Computed values

crystal	system	functional	remark	result
dissociative (e,2e) reaction of gas-phase PdH yielding Pd⁺ and atomic H	-	r2SCAN-D4//ωB97X-D3(BJ)	not checked against measurements; includes a large, rough spin-orbit shift	reaction threshold energy from thermochemistry at 0 K 10.96 eV
gallium zinc oxide (amorphous, 1 Ga per 2 Zn)	O atom (bonded to 1 Ga and 2 Zn; to 1 Ga and 3 Zn without the defect; 2.96 Å from the defect) at an O vacancy holding one H (charge +1; as H on metal; the missing O was bonded to 4 Zn; nearest metals Zn at 1.8 Å, Zn at 2.0 Å, Zn at 2.5 Å, Zn at 3.0 Å and Ga at 3.0 Å)	HSE06 on r2SCAN geometries	such values missed their lab check; a learned potential made the glass	¹⁷O NMR quadrupolar coupling parameter C_Q 4.19 MHz
Ru(0001) (clean surface)	Hf(NO3)4 adsorbed on a full inhibitor layer of (dimethylamino)trimethylsilane (bound by SiMe3(NMe2) → SiC5H14N* + ½ H2; 1.9 per nm²), less one molecule per cell,, lateral cell area: 1.57 nm²	r2SCAN+rVV10	-	shortest O–Ru distance between the molecule and the surface (O in the molecule, Ru in the surface) 2.15 Å; shortest N–Ru distance between the molecule and the surface (N in the molecule, Ru in the surface) 2.10 Å; height of the precursor's Hf relative to the undisturbed layer's topmost non-H atom -0.2 Å; net molecular charge in the adsorbed state (Bader partitioning) -1.34 e
CH3NH2* → CH3* + NH2* on Al/Ni-terminated NiAl(110)	-	rev-vdW-DF2	this method missed its lab check	activation energy from the adsorbed reactant 2.17 eV; transition-state energy relative to the gas-phase reactant 1.09 eV
Ga dangling-bond centre with two As and one O neighbours near the interface of Al2O3 and cation-terminated In0.5Ga0.5As(001)	depth 0.4 Å in In0.5Ga0.5As from interface 1, upper cation-terminated In0.5Ga0.5As(001)/Al2O3 interface	HSE	one site in one model; one charge is only metastable; this method failed its lab check on Si and SiC	defect transition level (+1/0) above EV of In0.5Ga0.5As 0.85 eV; distance below the In0.5Ga0.5As CBM of the Fermi level at which charge states +1 and 0 have equal formation energy -0.33 eV; Et − Ev (+1/0), a-Al2O3 3.21 eV; (+1/0) charge transition level below the CBM of amorphous Al2O3 2.23 eV; defect transition level (0/-1) above EV of In0.5Ga0.5As 0.95 eV; distance below the In0.5Ga0.5As CBM of the Fermi level at which charge states 0 and -1 have equal formation energy -0.43 eV
gas-phase dissociation Et2S → CH3CH2S + C2H5	parent molecule: diethyl sulfide	B2GP-PLYP-D3(BJ)//ωB97X-D3(BJ)	not checked against measurements	bond dissociation energy (BDE) at 0 K 2.94 eV
gas-phase dissociative ionization e⁻ + AsMe2(SMe) → AsMe2 + SMe⁺ + 2 e⁻	-	r2SCAN-D4//ωB97X-D3(BJ)	not checked against measurements	reaction threshold energy from thermochemistry at 0 K 11.59 eV
O vacancy decorated with H and F near the interface of amorphous HfO2 on amorphous In2O3	z = 0.6 Å into amorphous In2O3, with z = 0 at interface 1	HISS	one site in one model; its depth differs with its charge; not checked against measurements	binding energy (positive if bound) relative to a free H atom and a free F atom (Fermi level at the CBM of amorphous In2O3) 8.27 eV